Simulation summary

[DD-r2SCAN] monoclinic HfO2 (space group P21/c), In on Hf's site next to a vacancy of O, on the O site with 3 Hf neighbours at a mean 2.08 Å, net spin 1 μB at charge +2 and 0 μB at charge +1 (remark: the host also self-traps holes; from an extrapolated curve; such barriers missed their lab check, and real ones can be far lower): classical capture barrier from the configuration-coordinate curves (hole capture at charge +1) = 0.06 eV, Marcus capture barrier (hole capture at charge +1) = 0.07 eV
[HISS] α-Al2O3 (space group R-3c), vacancy of O, net spin 1 μB at charge +1 and 0 μB at charge 0 (remark: such barriers missed their lab check, and real ones can be far lower): classical capture barrier from the configuration-coordinate curves (electron capture at charge +1) = 1.58 eV, Marcus capture barrier (electron capture at charge +1) = 1.18 eV, classical capture barrier from the configuration-coordinate curves (hole capture at charge 0) = 1.35 eV, Marcus capture barrier (hole capture at charge 0) = 1.36 eV
[hybrid DFT (HSE06)] β-Si3N4 (space group P63/m), Bi on Si's site, net spin 0 μB at charge +1 and 1 μB at charge 0 (remark: one charge is never the lowest (negative U); such barriers missed their lab check, and real ones can be far lower): classical capture barrier from the configuration-coordinate curves (electron capture at charge +1) = 2.23 eV, Marcus capture barrier (electron capture at charge +1) = 2.11 eV, classical capture barrier from the configuration-coordinate curves (hole capture at charge 0) = 0.59 eV, Marcus capture barrier (hole capture at charge 0) = 0.47 eV
[DD-r2SCAN] indium gallium zinc oxide (InGaZnO4) (space group P2/m), osmium substitutional on gallium (Os_Ga), with its cations ordered, net spin 1 μB at charge +2 and 0 μB at charge +1 (remark: the spin is unsure; from an extrapolated curve; such barriers missed their lab check, and real ones can be far lower): classical capture barrier from the configuration-coordinate curves (hole capture at charge +1) = 0.66 eV
[DFT (r2SCAN)] wurtzite GaN (space group P63mc), Ca on Ga's site, net spin 1 μB at charge 0 and 0 μB at charge -1 (remark: from an extrapolated curve; such barriers missed their lab check, and real ones can be far lower): classical capture barrier from the configuration-coordinate curves (hole capture at charge -1) = 0.00 eV, Marcus capture barrier (hole capture at charge -1) = 0.00 eV
[DFT (r2SCAN)] diamond cubic elemental silicon (space group Fd-3m), platinum–tin defect pair (Pt_Si–Sn_Si), net spin 1 μB at charge +1 and 0 μB at charge 0 (remark: the spin is unsure; from an extrapolated curve; such barriers missed their lab check, and real ones can be far lower): classical capture barrier from the configuration-coordinate curves (hole capture at charge 0) = 0.03 eV
[DFT (r2SCAN)] beta-gallia, gallium monovacancy (V_Ga), on the Ga site with 4 O neighbours at a mean 1.84 Å, net spin 1 μB at charge -2 and 0 μB at charge -3, in a metastable form at charge -2 (remark: one charge is never the lowest (negative U); such barriers missed their lab check, and real ones can be far lower): classical capture barrier from the configuration-coordinate curves (electron capture at charge -2) = 0.14 eV, Marcus capture barrier (electron capture at charge -2) = 0.50 eV
[hybrid DFT (HSE06)] 4H-carborundum (space group P63mc), platinum substitutional on silicon (Pt_Si), on the hexagonal site of Si, net spin 2 μB at charge 0 and 3 μB at charge -1 (remark: the spin is unsure; such barriers missed their lab check, and real ones can be far lower): classical capture barrier from the configuration-coordinate curves (electron capture at charge 0) = 0.93 eV, Marcus capture barrier (electron capture at charge 0) = 1.09 eV, Marcus capture barrier (hole capture at charge -1) = 1.63 eV